Simulation summary

compound  space group  system  theory  remark  result
diyttrium carbide  #63  -  AM05  -  electronic density of states near the Fermi level (within about 0.2 eV) 0.931 states/eV per atom
diindium pentatelluride  #87  ε_biax = -4.5% in the (001) plane  PET-OMAD-S (machine-learned potential)  without LO-TO splitting  maximum zone-center phonon frequency (no LO-TO splitting) 193 cm⁻¹
AlZnV₄N₂  #187  -  TM  doubtful: the cell isn't fully relaxed  electronic density of states near the Fermi level (within about 0.2 eV) 0.612 states/eV per atom
Zn2Sb  P63/mmc  on the lattice of Au2Sb  DFT (r2SCAN)  -  ρλ figure of merit for c-axis transport 7.283 10⁻¹⁶ Ω m²
β-gallium(III) selenide  -  ε_biax = +3% in the (010) plane  PET-OMat-S (machine-learned potential)  -  energy relative to the unstrained structure 10.17 meV/atom; average of the two in-plane principal stresses (tension taken as positive) 1.937 GPa
CoKSe₂  #160  -  r2SCAN+rVV10  -  atomic volume 20.9 A^3/atom
AlGaCu₂OSe₃  #1  -  DFT (r2SCAN)  doubtful  hole conductivity effective mass (directional harmonic mean) 0.455 mₑ
ZnCu₂SiS₂Se₂  #42  -  SCAN+rVV10  -  hole conductivity effective mass (directional harmonic mean) 0.463 mₑ
TaLaBa₂O₆  #12  ε_biax = -3% in the (001) plane  DFT (LDA)  -  energy relative to the unstrained structure 16.54 meV/atom; average of the two in-plane principal stresses (tension taken as positive) -5.671 GPa
K₄IBrCl₂F₄  #38  ε_biax = -4.5% in the (001) plane  PET-OMAD-S (machine-learned potential)  -  energy relative to the unstrained structure 9.231 meV/atom; average of the two in-plane principal stresses (tension taken as positive) -1.348 GPa
WO3  P4/nmm  +3% shear strain between [001] and [110]  optB88-vdW  -  lowest optical-branch frequency at the BZ center (negative for an imaginary mode) -239.7 cm⁻¹
WY₆O₁₂  #148  [0001] axis strained uniaxially by -2.4%  PET-MAD-S 1.6 (machine-learned potential)  without LO-TO splitting  maximum zone-center phonon frequency (no LO-TO splitting) 803 cm⁻¹
SnMo₂P  #31  -  DFT (PBEsol)  -  bulk modulus K 178 GPa
TiCo4Al3  I4/mmm  -  optB88-vdW  -  electronic density of states near the Fermi level (within about 0.2 eV) 0.630 states/eV per atom; degree of spin polarisation around EF 46.59 %; maximum site-projected spin moment 0.279 μB
Cd2Ni3Si  R-3m  -  DFT (LDA)  -  electronic density of states near the Fermi level (within about 0.2 eV) 0.405 states/eV per atom
Co₂LaGeP  #107  -  BLYP  -  electronic density of states near the Fermi level (within about 0.2 eV) 0.622 states/eV per atom; degree of spin polarisation around EF 10.36 %; maximum site-projected spin moment 0.718 μB
Mo₂HfN  #129  -  DFT (PBEsol)  -  electronic density of states near the Fermi level (within about 0.2 eV) 0.503 states/eV per atom
TiZrHfTeS₅  #1  -  optB86b-vdW  -  calculated energy gap 0.29 eV
Sb₂SO₆  #15  ε_biax = -1.5% in the (010) plane  DFT (r2SCAN)  -  atomic volume 14.1 A^3/atom
VPdNi  P-6m2  -  HISS  -  lowest optical-branch frequency at the BZ center (negative for an imaginary mode) 61.53 cm⁻¹
KGeSb  #160  -  PET-OMat-S (machine-learned potential)  -  arithmetic mean of the Voigt and Reuss shear moduli 15.29 GPa; Young's modulus E in the Hill approximation 37.96 GPa; stiffness matrix element C11 51.39 GPa; stiffness matrix element C12 14.24 GPa; stiffness matrix element C13 12.41 GPa; stiffness matrix element C33 40.70 GPa
In₂Cu₂Co  #156  -  PET-OMat-S (machine-learned potential)  without LO-TO splitting  maximum zone-center phonon frequency (no LO-TO splitting) 209 cm⁻¹
In₃ZnAg₄La₂  #38  -  r2SCAN-L  doubtful  electronic density of states near the Fermi level (within about 0.2 eV) 0.646 states/eV per atom
Al₃PdZr₃Si₂  #189  -  DFT (r2SCAN)  -  atomic volume 17.0 A^3/atom